Formula  Symmetry  Case  Method  Result
MgY2Sc  P4mm  (110) surface, 9.9 Å film  SCAN+rVV10  D(E) averaged from about 0.2 eV below to about 0.2 eV above EF 1.599 states/eV per atom
TiIrGe  P-6m2  -  HSEsol  D(E) averaged from about 0.2 eV below to about 0.2 eV above EF 0.515 states/eV per atom; mean Fermi velocity ⟨vF⟩ 5.451 10⁵ m/s